Computed values

Q: What does GGA-PBEsol give for monoclinic HfIn5Zn2Zr3 (Pm)?
A: The compression modulus is 101 GPa.

Task: estimate the r2SCAN meta-GGA result for a neutral vacant O site in monoclinic Cl2O2Pb2Sr (C2/m) (supercell size: 28 atoms, reference: pure elements) (remark: doubtful: it includes the strain energy of another functional's geometry).
Answer: defect formation enthalpy ΔH_f 4.04 eV

Task: estimate the HISS result for the monoclinic ordered Ga0.5Al0.5P(001) surface (P2_1/m) (thickness t = 12.9 Å) (remark: doubtful: it includes the strain energy of another functional's geometry).
Answer: E_surf 0.45 J m⁻²

Task: estimate the r2SCAN meta-GGA result for the tetragonal ordered Ba0.5Sr0.5Te(110) surface (P4/mmm) (thickness t = 17.0 Å).
Answer: ionisation energy 4.53 eV

Q: What does GGA-PBEsol give for C substituting for O (site 1 of 3) in Ta2O5 (Cmmm) (1 in 20)?
A: The net spin magnetisation per cell is 2 Bohr magnetons and the maximum local spin moment is 0.996 Bohr magnetons.

Task: estimate the HSE06 hybrid DFT result for the rhombohedral AgBr3(11-20) surface (R-3m) (thickness t = 4.2 Å).
Answer: E_vac − E_CBM 4.76 eV

Q: What does GW (G0W0@PBEsol) give for Ca2MgS3 (Immm)?
A: The calculated minimum vertical band gap is 4.505 eV.

Q: What does DFT-LDA give for a Br substitutional on I (next to 3 Mg) in triclinic I6Mg2V (P-1) (substituted fraction x = 1/24)?
A: The calculated maximum bandgap in the neighbourhood of the Fermi energy is 0.873 eV and the calculated energy gap between occupied and unoccupied states is 0.873 eV.

Task: estimate the r²SCAN+rVV10 result for a Bi substitutional on Fe (site 1 of 3) in rhombohedral FeGa (R-3m) (substituted fraction x = 1/13).
Answer: DOS near E_F (about ±0.4 eV) 0.492 states/eV per atom, spin polarization P close to the Fermi level -38.26 %, net spin magnetisation per cell 28.28 Bohr magnetons and maximum local spin moment 2.604 Bohr magnetons

Q: What does M11 give for Bi substituting for Cd in AgCuCdSiSe4 (I-4) (1 in 4) (remark: doubtful: the k-mesh, or the interpolation on it, may be too coarse)?
A: The calculated energy gap between occupied and unoccupied states is 0.000 eV, the net spin magnetisation per cell is 0.500 Bohr magnetons and the maximum local spin moment is 0.158 Bohr magnetons.

Task: estimate the GGA-PBEsol result for a B substitutional on Ge in monoclinic ordered Ge0.5Si0.5O2 (Cm) (25% B substitution).
Answer: calculated maximum bandgap in the neighbourhood of the Fermi energy 4.268 eV and calculated energy gap between occupied and unoccupied states 0.105 eV

Q: What does r²SCAN+D3(BJ) give for a 2D slab of tetragonal SV2 (P4/nmm) (3-layer-thick film)?
A: The DOS near E_F (about ±0.2 eV) is 0.685 states/eV per atom.

Task: estimate the HISS+SOC result for the (100) surface of RuRh2Pt (I4/mmm) (9.5 Å film).
Answer: calculated band-gap energy 0.00 eV

Task: estimate the HISS result for the trigonal GaGeY(11-20) surface (P3m1) (thickness t = 10.3 Å) (remark: doubtful: the cell's symmetry or starting geometry may have kept it from a lower structure).
Answer: DOS near E_F (about ±0.2 eV) 0.295 states/eV per atom

Task: estimate the HSE06 hybrid DFT result for Co8NiB2Si4 (I-42m).
Answer: DOS near E_F (about ±0.4 eV) 0.443 states/eV per atom

Task: estimate the r2SCAN meta-GGA result for the cubic AgCl6Cs2Ga(110) surface (Fm-3m) (thickness t = 14.3 Å).
Answer: ionisation energy 6.71 eV